Q: What does transition-state theory on r2SCAN+rVV10 give for one triplet O2 molecule in SiO2 (amorphous) (remark: a learned potential made the glass; the search can miss sites where the gas takes an electron or reacts; uncertain by an order of magnitude or more)?
A: The median log10 gas permeability over 5 cells (mol·m⁻¹·s⁻¹·Pa⁻¹, dilute limit, 200 °C) is -20.8, the median log10 gas permeability over 5 cells (mol·m⁻¹·s⁻¹·Pa⁻¹, dilute limit, 400 °C) is -19.1 and the median log10 gas permeability over 5 cells (mol·m⁻¹·s⁻¹·Pa⁻¹, dilute limit, 900 °C) is -17.3.